Calculated properties

Ca₂MnO₃ in Immm, uniaxial strain ε = +2.4% along [010] by DFT-HSE06 => maximum local spin moment 4.560 μB
SrCaRu2O6 in P4/mmm by DFT-HSE06 => maximum local spin moment 1.636 μB
AgCrP₂S₆ in P2/c by rev-vdW-DF2 (remark: not the ground state) => maximum local spin moment 2.804 μB
Ca₂CrO₃Br in P4/nmm by HISS (remark: not the ground state) => maximum local spin moment 2.486 μB
Ag₂FeCuP₂O₈ in P4̄, uniaxial strain ε = +3% along [001] by PBEsol+U => maximum local spin moment 3.748 μB
WV₃O₈ in Immm by DFT-HSE06 => maximum local spin moment 1.802 μB
VTe in Cmcm, uniaxial strain ε = +2.4% along [100] by DFT-HSE06 => maximum local spin moment 2.412 μB
MgMnF₆ in Fm3̄m, up-down-up-down spin configuration by DFT (LDA) => maximum local spin moment 2.563 μB, energy difference ΔE with respect to the FM-initialised solution -6.351 meV per Mn atom
W₃VS₈ in P6̄m2 by HSE06+D3(BJ) => maximum local spin moment 1.118 μB
MnPdO₄ in P2₁/c by AM05 => maximum local spin moment 2.394 μB
OsCl₄ in Cmmm by HSEsol => maximum local spin moment 1.476 μB
BaCoC2O6 in R-3m, spins alternating (10-10) planes by r²SCAN+rVV10 => maximum local spin moment 2.656 μB